Calculated properties

Q: What does DFT-r2SCAN give for SmMnB₄ [#55]?
A: The formation enthalpy is -0.59 eV/atom.

Task: estimate the DFT-r2SCAN result for Dy₂Ir₃Ge₅ [#72].
Answer: formation enthalpy -0.79 eV/atom

Q: What does r2SCAN+rVV10 give for C₈H₁₈Cd₂Cl₄N₂O₆ [#14]?
A: The formation enthalpy is -0.68 eV/atom.

Task: estimate the r2SCAN+rVV10 result for Ca₄HgBr₈ [#12].
Answer: formation enthalpy -2.08 eV/atom

Task: estimate the r2SCAN+U result for Tl₂UF₇ [#15].
Answer: formation enthalpy -3.07 eV/atom

Q: What does r2SCAN+rVV10 give for B1 holmium monotelluride?
A: The formation enthalpy is -1.50 eV/atom.

Task: estimate the DFT-r2SCAN result for CeNi₂Ge₂ [#139].
Answer: formation enthalpy -0.69 eV/atom

Task: estimate the r2SCAN+U result for TlPu₂Cl₆ [#12].
Answer: formation enthalpy -2.13 eV/atom

Task: estimate the r2SCAN+U result for DyCrO₄ (dysprosium chromate(V)) [#98].
Answer: formation enthalpy -2.81 eV/atom

Task: estimate the DFT-r2SCAN result for La2MnRhSi4 [Amm2].
Answer: formation enthalpy -0.82 eV/atom

Task: estimate the DFT-r2SCAN result for SrRh₂Si₉ [#15].
Answer: formation enthalpy -0.36 eV/atom

Task: estimate the r2SCAN+rVV10 result for FrRbI2 [R-3m].
Answer: formation enthalpy -1.70 eV/atom

Task: estimate the r2SCAN+U result for Rb2LaPuO6 [Fm-3m].
Answer: formation enthalpy -2.68 eV/atom

Q: What does DFT-r2SCAN give for Ba₄Sn₅Ge₂ [#10]?
A: The formation enthalpy is -0.63 eV/atom.

Q: What does r2SCAN+rVV10 give for C₁₀H₆I₂ [#9]?
A: The formation enthalpy is 0.16 eV/atom.

Q: What does DFT-r2SCAN give for Y₂Pt₄InGe₃ [#115]?
A: The formation enthalpy is -0.92 eV/atom.